Ca4MnFeN4 [Cm]; DFT-r2SCAN (remark: not the ground state; doubtful); ΔH_f -0.88 eV per atom
inverse perovskite La3InO; DFT-HSE06 (remark: doubtful: it includes the strain energy of another functional's geometry); ΔH_f -1.56 eV per atom
tetragonal Cs3AuI2 [No. 139]; MACE-MPA-0 (machine-learned potential); ΔH_f -1.23 eV per atom
KRbAl2O4 [I-4]; DFT-r2SCAN; ΔH_f -2.79 eV per atom
cubic Al4LaY [No. 216]; DFT-HSE06; ΔH_f -0.57 eV per atom
K2TiNbO6 [Fm-3m]; rSCAN (remark: doubtful: it includes the strain energy of another functional's geometry); ΔH_f -2.66 eV per atom
monoclinic PtSiO3 [No. 12]; rVV10; ΔH_f -1.65 eV per atom
monoclinic ZrReSn2S8 [No. 12]; r2SCAN+D3(BJ); ΔH_f -0.80 eV per atom
orthorhombic SrCaAl4Pt2Pb2 [No. 38]; SevenNet-0 (machine-learned potential) (remark: doubtful: it relaxed to a cell whose proportions differ from the given one's by over 8%); ΔH_f -0.61 eV per atom
BaSrSe2O8 [R-3]; r2SCAN+D3(BJ); ΔH_f -1.85 eV per atom
rhombohedral Cd2AlBiO6 [No. 146]; DFT-PBEsol; ΔH_f -1.53 eV per atom
cubic Hf2CuPd [No. 225]; PET-OMat-S (machine-learned potential); ΔH_f -0.34 eV per atom